Task: estimate the DD-r2SCANH result for Mg3NP (Pm-3m).
Answer: theoretical smallest direct gap 2.749 eV